First-principles data

1. Hf2ZrTiS8 (P2/m), sheet, 3 layers: HSE06 ionization potential 6.77 eV
2. W2GeSi3 (Cmmm), V substituting for W (next to 10 Si), 1 in 8: PET-MAD-S 1.6 (machine-learned potential) substitution energy -0.41 eV
3. zinc blende carborundum, (110) surface plane, 13.9 Å thick hydrogen-passivated film: PET-OMAD-S+D3(BJ) (machine-learned potential) surface energy relative to the bulk and H2 molecules 0.302 J/m²
4. orthorhombic W₅Mo (Cmmm): LDA computed band gap 0.00 eV
5. In2GaPAs2 (P3m1), (11-20) surface, 6.3 Å film: PBE mean distance to the nearest neighbour 2.516 Å, distance between the film's outermost nuclei 4.936 Å, shortest distance between two atoms 2.341 Å
6. monoclinic GaYAlN₃ (C2/m): optB88-vdW formation energy -1.22 eV per atom
7. monoclinic Fe₈CoNi₇ (P2/m): r²SCAN density of states within about 0.4 eV of the Fermi level 0.642 states/eV per atom, spin polarisation near the Fermi level -58.86 %, largest spin moment on one atom 2.894 μB
8. ordered Hf₀.₅Zr₀.₅TaSe₄, two-dimensional crystal: PBE formation energy -1.04 eV per atom